Computed values

B3LYP-D4/C-PCM with no outer waters gives LaF4(OH)²⁻ (aq) (singlet, trigonal-bipyramidal structure) a length of the O–H bond to the most positive H atom of 0.968 Å, a zero-point vibrational energy of 37.8 kJ mol⁻¹ and a CN of La of 5.
B3LYP-D4/C-PCM with no outer waters gives [ZnF(OH)(H2O)3]⁰(aq) (singlet, trigonal-bipyramidal structure) a length of the O–H bond to the most positive H atom of 0.971 Å, a zero-point vibrational energy of 224.8 kJ mol⁻¹ and a CN of Zn of 5.
B3LYP-D4/C-PCM with no outer waters gives the aqueous species C3H7NO3 (singlet, protonated at alcohol O and amine N; ligand, in any protonation state: L-serinate) a length of the O–H bond to the most positive H atom of 0.970 Å and a zero-point vibrational energy of 299.2 kJ mol⁻¹.
B3LYP-D4/C-PCM with no outer waters predicts that [In(C3H6NO3)(H2O)4]²⁺(aq) (octahedral, singlet, ligand bound by 1 amine N and 1 carboxyl O, protonated at alcohol O; ligand, in any protonation state: L-serinate) has a length of the O–H bond to the most positive H atom of 0.974 Å, a zero-point vibrational energy of 534.4 kJ mol⁻¹ and a CN of In of 6.